Calculated properties

Compound & Symmetry & Functional & Result \\
\hline
monoclinic V$_{3}$MoRh$_{6}$ & P2$_{1}$/m, No. 11 & r²SCAN & electrons per atom (filled shells, V 3d) 3.8; band centre from the Fermi level (filled shells, V 3d) -2.02 eV; electrons per atom (filled shells, Mo 4d) 5.2; band centre from the Fermi level (filled shells, Mo 4d) -2.63 eV; electrons per atom (filled shells, Rh 4d) 8.2; band centre from the Fermi level (filled shells, Rh 4d) -3.14 eV \\
rhombohedral In$_{6}$SnI$_{8}$ & R$\bar{3}$, No. 148 & r²SCAN+rVV10 & electrons per atom (filled shells, In 5s) 1.9; band centre from the valence band top (filled shells, In 5s) -2.99 eV; electrons per atom (filled shells, In 5p) 1.0; electrons per atom (filled shells, Sn 5s) 2.0; band centre from the valence band top (filled shells, Sn 5s) -5.64 eV; electrons per atom (filled shells, Sn 5p) 1.7 \\
monoclinic Cs$_{3}$La$_{2}$YTe$_{6}$ & C2/m, No. 12 & r²SCAN+rVV10 & electrons per atom (filled shells, Te 5s) 1.7; band centre from the valence band top (filled shells, Te 5s) -9.82 eV; electrons per atom (filled shells, Te 5p) 4.8; band centre from the valence band top (filled shells, Te 5p) -1.29 eV \\
Cs4Rb2AuO & Cm & r²SCAN & electrons per atom (filled shells, Cs 5p) 5.9; band centre from the Fermi level (filled shells, Cs 5p) -10.37 eV; electrons per atom (filled shells, Rb 4p) 6.0; band centre from the Fermi level (filled shells, Rb 4p) -13.59 eV; electrons per atom (filled shells, Au 5d) 9.9; band centre from the Fermi level (filled shells, Au 5d) -4.06 eV \\
monoclinic ruthenium tetrabromide & P2/m, No. 10 & r²SCAN+rVV10 & electrons per atom (filled shells, Ru 4d) 6.6; band centre from the valence band top (filled shells, Ru 4d) -2.65 eV; electrons per atom (filled shells, Br 4p) 5.2; band centre from the valence band top (filled shells, Br 4p) -2.28 eV \\
Ca3Ni8In4 & P63mc & r²SCAN & electrons per atom (filled shells, Ni 3d) 8.9; band centre from the Fermi level (filled shells, Ni 3d) -1.66 eV; electrons per atom (filled shells, In 5s) 1.4; band centre from the Fermi level (filled shells, In 5s) -6.08 eV; electrons per atom (filled shells, In 5p) 2.7; band centre from the Fermi level (filled shells, In 5p) -2.75 eV \\
hexagonal Pd$_{6}$Sn$_{2}$Sb & P$\bar{6}$2m, No. 189 & r²SCAN & electrons per atom (filled shells, Pd 4d) 9.4; band centre from the Fermi level (filled shells, Pd 4d) -3.25 eV; electrons per atom (filled shells, Sn 5s) 1.4; band centre from the Fermi level (filled shells, Sn 5s) -8.15 eV; electrons per atom (filled shells, Sn 5p) 2.6; band centre from the Fermi level (filled shells, Sn 5p) -3.97 eV \\
C3H7KN8O4 & P-1 & r²SCAN+rVV10 & electrons per atom (filled shells, N 2p) 3.2; band centre from the valence band top (filled shells, N 2p) -5.27 eV; electrons per atom (filled shells, H 1s) 0.4; band centre from the valence band top (filled shells, H 1s) -7.57 eV \\
MgHfAuIn & P4mm & r²SCAN & electrons per atom (filled shells, Hf 5d) 3.2; band centre from the Fermi level (filled shells, Hf 5d) -2.22 eV; electrons per atom (filled shells, Au 5d) 9.6; band centre from the Fermi level (filled shells, Au 5d) -5.35 eV; electrons per atom (filled shells, In 5s) 1.2; band centre from the Fermi level (filled shells, In 5s) -6.00 eV \\
tetragonal La$_{3}$Mg$_{4}$ & I4/mmm, No. 139 & r²SCAN & electrons per atom (filled shells, La 5d) 2.7; band centre from the Fermi level (filled shells, La 5d) -0.98 eV; electrons per atom (filled shells, La 4f) 0.1; band centre from the Fermi level (filled shells, La 4f) -0.57 eV \\
Rb2KPuO5 & Immm & r²SCAN+U & electrons per atom (filled shells, Pu 5f) 4.8; band centre from the valence band top (filled shells, Pu 5f) -1.80 eV; electrons per atom (filled shells, O 2p) 4.7; band centre from the valence band top (filled shells, O 2p) -1.92 eV \\
trigonal SrZn$_{2}$Sb$_{2}$ & P$\bar{3}$m1, No. 164 & r²SCAN+rVV10 & electrons per atom (filled shells, Zn 3d) 10; band centre from the Fermi level (filled shells, Zn 3d) -7.69 eV; electrons per atom (filled shells, Sb 5s) 1.8; band centre from the Fermi level (filled shells, Sb 5s) -9.66 eV; electrons per atom (filled shells, Sb 5p) 4.7; band centre from the Fermi level (filled shells, Sb 5p) -2.70 eV \\
hexagonal Ba$_{3}$Sr$_{3}$Ag$_{2}$In & P$\bar{6}$2m, No. 189 & r²SCAN & electrons per atom (filled shells, In 5p) 3.7; band centre from the Fermi level (filled shells, In 5p) -1.06 eV \\
ZnInAlF6 & Imma, no. 74 & r²SCAN & electrons per atom (filled shells, Zn 3d) 10; band centre from the valence band top (filled shells, Zn 3d) -3.44 eV; electrons per atom (filled shells, In 5s) 1.9; band centre from the valence band top (filled shells, In 5s) -0.82 eV; electrons per atom (filled shells, In 5p) 0.4; band centre from the valence band top (filled shells, In 5p) -3.10 eV \\
hexagonal Al$_{2}$C & P6$_{3}$/mmc, No. 194 & r²SCAN & electrons per atom (filled shells, Al 3p) 1.7; electrons per atom (filled shells, C 2p) 3.9; band centre from the valence band top (filled shells, C 2p) -4.00 eV \\
CaRh5Sb2 & Immm & r²SCAN & electrons per atom (filled shells, Rh 4d) 8.5; band centre from the Fermi level (filled shells, Rh 4d) -2.30 eV; electrons per atom (filled shells, Sb 5s) 1.5; band centre from the Fermi level (filled shells, Sb 5s) -10.48 eV; electrons per atom (filled shells, Sb 5p) 3.3; band centre from the Fermi level (filled shells, Sb 5p) -4.40 eV \\
Rh5CuZn6 & Immm & r²SCAN & electrons per atom (filled shells, Rh 4d) 8.8; band centre from the Fermi level (filled shells, Rh 4d) -2.01 eV; electrons per atom (filled shells, Cu 3d) 9.8; band centre from the Fermi level (filled shells, Cu 3d) -2.87 eV; electrons per atom (filled shells, Zn 3d) 10; band centre from the Fermi level (filled shells, Zn 3d) -6.88 eV \\
tetragonal Mg$_{2}$FeIr$_{5}$Si$_{2}$ & P4/mbm, No. 127 & r²SCAN & electrons per atom (filled shells, Fe 3d) 6.4; band centre from the Fermi level (filled shells, Fe 3d) -4.00 eV; electrons per atom (filled shells, Ir 5d) 8.3; band centre from the Fermi level (filled shells, Ir 5d) -3.18 eV; electrons per atom (filled shells, Si 3p) 2.9; band centre from the Fermi level (filled shells, Si 3p) -5.37 eV \\
YMgNi10 & Pmmm & r²SCAN & electrons per atom (filled shells, Y 4d) 2.3; band centre from the Fermi level (filled shells, Y 4d) -2.84 eV; electrons per atom (filled shells, Ni 3d) 8.9; band centre from the Fermi level (filled shells, Ni 3d) -1.99 eV \\
Pd4AuTe8 & R-3m & r²SCAN+rVV10 & electrons per atom (filled shells, Pd 4d) 9.1; band centre from the Fermi level (filled shells, Pd 4d) -3.87 eV; electrons per atom (filled shells, Au 5d) 9.6; band centre from the Fermi level (filled shells, Au 5d) -4.64 eV; electrons per atom (filled shells, Te 5s) 1.9; band centre from the Fermi level (filled shells, Te 5s) -11.63 eV \\
orthorhombic Sr$_{2}$CuSi & Amm2, No. 38 & r²SCAN & electrons per atom (filled shells, Cu 3d) 9.8; band centre from the Fermi level (filled shells, Cu 3d) -3.27 eV; electrons per atom (filled shells, Si 3p) 4.1; band centre from the Fermi level (filled shells, Si 3p) -2.07 eV \\
orthorhombic Ca$_{3}$Ni$_{6}$Sb$_{4}$As$_{2}$ & Immm, No. 71 & r²SCAN & electrons per atom (filled shells, As 4s) 1.7; band centre from the Fermi level (filled shells, As 4s) -12.21 eV; electrons per atom (filled shells, As 4p) 4.0; band centre from the Fermi level (filled shells, As 4p) -4.52 eV \\
EuNiB3O7 & Cmme & r²SCAN+U & electrons per atom (filled shells, Eu 5d) 1.0; band centre from the Fermi level (filled shells, Eu 5d) -4.09 eV; electrons per atom (filled shells, Eu 4f) 6.4; band centre from the Fermi level (filled shells, Eu 4f) -1.04 eV; electrons per atom (filled shells, Ni 3d) 8.2; band centre from the Fermi level (filled shells, Ni 3d) -2.92 eV \\
monoclinic La$_{3}$Rh$_{7}$As$_{4}$ & C2/m, No. 12 & r²SCAN & electrons per atom (filled shells, La 5d) 2.2; band centre from the Fermi level (filled shells, La 5d) -3.00 eV; electrons per atom (filled shells, La 4f) 0.2; band centre from the Fermi level (filled shells, La 4f) -2.07 eV; electrons per atom (filled shells, Rh 4d) 8.3; band centre from the Fermi level (filled shells, Rh 4d) -2.48 eV \\
orthorhombic PrPtAl & Pnma, No. 62 & r²SCAN & electrons per atom (filled shells, Pr 5d) 2.2; band centre from the Fermi level (filled shells, Pr 5d) -2.67 eV; electrons per atom (filled shells, Pt 5d) 9.0; band centre from the Fermi level (filled shells, Pt 5d) -3.78 eV; electrons per atom (filled shells, Al 3p) 2.1; band centre from the Fermi level (filled shells, Al 3p) -2.88 eV \\
orthorhombic CsH$_{2}$SI & Pmma, No. 51 & r²SCAN+rVV10 & electrons per atom (filled shells, Cs 5p) 6.0; band centre from the valence band top (filled shells, Cs 5p) -7.24 eV; electrons per atom (filled shells, H 1s) 0.6; band centre from the valence band top (filled shells, H 1s) -5.31 eV; electrons per atom (filled shells, S 3p) 4.5; electrons per atom (filled shells, I 5p) 5.7 \\
Rb3RuOF5 & I4mm & r²SCAN & electrons per atom (filled shells, Rb 4p) 6.0; band centre from the valence band top (filled shells, Rb 4p) -10.79 eV; electrons per atom (filled shells, Ru 4d) 5.8; band centre from the valence band top (filled shells, Ru 4d) -3.28 eV; electrons per atom (filled shells, O 2p) 4.8; band centre from the valence band top (filled shells, O 2p) -3.32 eV \\
monoclinic C$_{8}$H$_{3}$Cl$_{2}$FN$_{2}$ & P2$_{1}$/c, No. 14 & r²SCAN+rVV10 & electrons per atom (filled shells, C 2p) 2.6; band centre from the valence band top (filled shells, C 2p) -5.24 eV; electrons per atom (filled shells, H 1s) 0.7; band centre from the valence band top (filled shells, H 1s) -5.83 eV; electrons per atom (filled shells, N 2p) 3.6; band centre from the valence band top (filled shells, N 2p) -3.89 eV \\
monoclinic Y$_{4}$RhGa & C2/c, No. 15 & r²SCAN & electrons per atom (filled shells, Ga 4p) 2.6; band centre from the Fermi level (filled shells, Ga 4p) -1.57 eV \\
orthorhombic Ta$_{6}$NiRu$_{5}$ & Immm, No. 71 & r²SCAN & electrons per atom (filled shells, Ta 5d) 3.8; band centre from the Fermi level (filled shells, Ta 5d) -3.23 eV; electrons per atom (filled shells, Ni 3d) 8.8; band centre from the Fermi level (filled shells, Ni 3d) -2.25 eV; electrons per atom (filled shells, Ru 4d) 7.3; band centre from the Fermi level (filled shells, Ru 4d) -3.36 eV \\
monoclinic YZr$_{3}$F$_{15}$ & C2/c, No. 15 & r²SCAN & electrons per atom (filled shells, Y 4d) 0.9; band centre from the valence band top (filled shells, Y 4d) -2.55 eV; electrons per atom (filled shells, Zr 4d) 1.4; band centre from the valence band top (filled shells, Zr 4d) -3.03 eV; electrons per atom (filled shells, F 2p) 5.5; band centre from the valence band top (filled shells, F 2p) -1.73 eV \\
orthorhombic KLiHfO$_{3}$ & Cmcm, No. 63 & r²SCAN & electrons per atom (filled shells, K 3p) 6.0; band centre from the valence band top (filled shells, K 3p) -11.88 eV; electrons per atom (filled shells, Hf 5d) 1.8; band centre from the valence band top (filled shells, Hf 5d) -2.57 eV; electrons per atom (filled shells, O 2p) 5.1; band centre from the valence band top (filled shells, O 2p) -1.58 eV \\